Crystal & Symmetry & System & Theory & Result & experimental value \\
\hline
LaBO3 & Pnma & holes & HSE06 with spin–orbit coupling & Seebeck coefficient α for a doping density of 1e+18/cm³ at room temperature 709 μV K⁻¹; Seebeck coefficient α for a doping density of 1e+19/cm³ at room temperature 510 μV K⁻¹; Seebeck coefficient α for a doping density of 1e+20/cm³ at room temperature 314 μV K⁻¹; Seebeck coefficient α for a doping density of 1e+21/cm³ at room temperature 124 μV K⁻¹ & - \\
Ag2Al2TeS3 & C2 & - & r2SCAN meta-GGA & elastic constant C46 -2.8 GPa & - \\
monoclinic Ba2GaAsO & P21/m & - & HSE06 hybrid DFT & ε∞ 9.53; refractive index (RI) 3.09; birefringence magnitude 0.612; electronic zero-frequency reflectivity R(0) 0.261; electronic part of the polarisability (αel) 23.7 Å³ per formula unit & - \\
Dy2O3 & Ia-3 & - & r2SCAN meta-GGA & phonon cutoff frequency 608 cm-1; highest zone-centre LO frequency 607 cm-1; average phonon frequency 306 cm-1; Debye temperature ΘD based on the mean phonon frequency ⟨ω⟩ 587 K; largest gap in the phonon spectrum 49 cm-1; zero-point vibrational energy 56.9 meV atom⁻¹ & Debye temperature = 377.9 K (Mn2O3 type, polycrystal, 298 K, from elastic constants) \\